{"compound": "LaSb₅O₁₂", "space_group": "R3̄m, rhombohedral", "system": "Sm dopant on a La site (SmLa), 1 in 4", "method": "GGA-PBEsol", "substitution energy [eV]": 1.51}
{"compound": "LiCa₂NTe", "space_group": "P4/mmm, tetragonal", "system": "Pb dopant on a Li site (PbLi), 1 in 6", "method": "HSE", "remark": "doubtful: it includes the strain energy of another functional's geometry", "substitution energy [eV]": 2.61}